Calculated properties

Compound  Space group  Functional  Remark  Energy relative to the Pmm2 ordering with 56% unlike pairs [meV/atom]
Cu4Ge2Se3S3  Pm  OFR2  doubtful: it includes the strain energy of another functional's geometry  111.2